Calculated properties

When the (101) surface plane of RbSrCl2Br (P4/mbm) (9.4 Å thin film) is calculated with DFT (LDA), the VBM depth below vacuum is 6.83 eV. We ran MS2 on a (0001) thin film of germanium nitride (Ge3N4) (~8 Å thick, outermost N replaced by P) and found that its VBM depth below vacuum is 5.94 eV. When the (11-20) surface plane of In2Ga2BAs5 (R3m) (6.0 Å thin film) is calculated with DFT-PBEsol, the VBM depth below vacuum is 4.66 eV. We ran DFT-PBEsol on the (010) surface plane of B3PAsSb (Cm) (6.8 Å thin film) and found that its VBM depth below vacuum is 5.33 eV.